First-principles data

crystal	symmetry	theory	lowest ω_opt(Γ) (< 0 if imaginary) [cm-1]
ZrTi4N5	Immm	SevenNet-l3i5 (machine-learned potential)	145.7
MgCdZn2Te4	Cm	SevenNet-l3i5 (machine-learned potential)	32.17